With rVV10, we obtain for C9H5N [P-1] ((001) biaxial strain, ε∥ = +1.5%, ε⊥ = 0) a hole mass (harmonic mean over directions) of 2.736 m_e, an energy relative to the unstrained cell of 0.360 meV/atom and a mean in-plane stress, positive in tension of 0.324 GPa.

Calculations on Rb2GeH5F [I4mm] with r2SCAN yield a hole mass (harmonic mean over directions) of 1.278 m_e, a shear modulus (Hill average) of 9.31 GPa, a Young's modulus (Hill average) of 23.95 GPa, an elastic constant C11 of 36.23 GPa and an elastic constant C12 of 12.61 GPa.

With LAK, we obtain for MgScNO [Pbcm] (remark: doubtful) a hole mass (harmonic mean over directions) of 0.530 m_e.

Calculations on CsAlS2 [C2/c] with AM05 yield a hole mass (harmonic mean over directions) of 1.976 m_e.

With rVV10, we obtain for CO2 [P42/mnm] (remark: doubtful: two programs disagree under rVV10) a hole mass (harmonic mean over directions) of 3.166 m_e.

Calculations on C5FeO5 [C2/c] (under an applied pressure of 3 GPa) with r²SCAN+rVV10 (remark: doubtful) yield a hole mass (harmonic mean over directions) of 5.212 m_e.

With GLLB-SC, we obtain for cotunnite HfO2 [Pnma] (biaxial ε∥ = +1.5%, (001) plane) a hole mass (harmonic mean over directions) of 1.009 m_e.

Calculations on C10H22 [P-1] with SOGGA yield a hole mass (harmonic mean over directions) of 2.417 m_e.

Calculations on La3Au3Sb2AsH3 [R3] with SCAN (remark: doubtful: the gap is so narrow that the bands may be inverted) yield a hole mass (harmonic mean over directions) of 0.116 m_e.

Calculations on LiTaTe2 [P63/mmc] with PBEsol yield a hole mass (harmonic mean over directions) of 0.902 m_e, a shear modulus (Hill average) of 36.93 GPa, a Young's modulus (Hill average) of 91.13 GPa, an elastic constant C11 of 119.5 GPa and an elastic constant C12 of 29.31 GPa.

With r²SCAN+SOC, we obtain for BaYO6I [P312] a hole mass (harmonic mean over directions) of 1.486 m_e.

Calculations on Ga3Al4As6Sb [Imm2] with PBEsol yield a hole mass (harmonic mean over directions) of 0.171 m_e.

With PBEsol, we obtain for PbHgS2 [P3m1] (under an applied pressure of 2 GPa) a hole mass (harmonic mean over directions) of 0.606 m_e.

Calculations on C14H18Ag2Cl4N2 [C2/m] (-1.5% biaxial strain in the (001) plane) with rVV10 (remark: doubtful: the gap is so narrow that the bands may be inverted) yield a hole mass (harmonic mean over directions) of 2.369 m_e.

With r2SCAN, we obtain for K8NaLi3As4 [Imm2] a hole mass (harmonic mean over directions) of 0.875 m_e.

With r2SCAN, we obtain for Rb2GeClBr5 [I4mm] (at the lattice parameters of Cs2GeClBr5) (remark: doubtful) a hole mass (harmonic mean over directions) of 1.325 m_e.

Calculations on MgSiAsP [P1] (P1 order with 58% unlike pairs) with r2SCAN yield a hole mass (harmonic mean over directions) of 0.331 m_e and an energy relative to the I212121 order of -0.396 meV/atom.

With rMS-RPBEl, we obtain for Sr2TeSe2 [I4/mmm] (under an applied pressure of 1 GPa) a hole mass (harmonic mean over directions) of 0.604 m_e.

Calculations on AsS [C2/c] (under an applied pressure of 3 GPa) with LDA yield a hole mass (harmonic mean over directions) of 0.684 m_e.

With HISS, we obtain for C4H6 [C2/m] (remark: doubtful) a hole mass (harmonic mean over directions) of 1.265 m_e.

Calculations on BaSrAg2Te2F2 [P4mm] with PBEsol yield a hole mass (harmonic mean over directions) of 0.426 m_e.

Calculations on Rb2CuRhF6 [Fm-3m] with HSE06 (remark: doubtful) yield a hole mass (harmonic mean over directions) of 1.728 m_e.

Calculations on C2H3As [Cmc21] with r²SCAN+rVV10 yield a hole mass (harmonic mean over directions) of 1.601 m_e.

Calculations on AgCuZnSiS4 [I-4] with TASK (remark: doubtful) yield a hole mass (harmonic mean over directions) of 0.785 m_e.

Calculations on BaZn2Si2O7 [Cmcm] with mTASK yield a hole mass (harmonic mean over directions) of 2.479 m_e.

With PBEsol, we obtain for Na2MgTiS4 [I-42m] a hole mass (harmonic mean over directions) of 0.858 m_e, a shear modulus (Hill average) of 10.02 GPa, a Young's modulus (Hill average) of 27.37 GPa, an elastic constant C11 of 47.28 GPa and an elastic constant C12 of 24.99 GPa.

Calculations on HfZrMo4O16 [C2/m] (+3% uniaxial strain along [100], other dimensions held) with r2SCAN (remark: doubtful) yield a hole mass (harmonic mean over directions) of 2.974 m_e.

With PBEsol, we obtain for AgYPo2 [Fd-3m] a hole mass (harmonic mean over directions) of 0.305 m_e and an energy relative to the R-3m order of 0.819 meV/atom.

With LDA, we obtain for C6H4S4 [P-1] (at 1.5 GPa) a hole mass (harmonic mean over directions) of 2.029 m_e.

Calculations on ScSb2O4Cl [P4/mmm] with MGGAC yield a hole mass (harmonic mean over directions) of 0.746 m_e.

With MS1, we obtain for AgCuAl2S4 [I-42m] a hole mass (harmonic mean over directions) of 0.798 m_e.

With LDA, we obtain for C14H6Br2O2 [P-1] (under an applied pressure of 2 GPa) (remark: doubtful) a hole mass (harmonic mean over directions) of 3.284 m_e.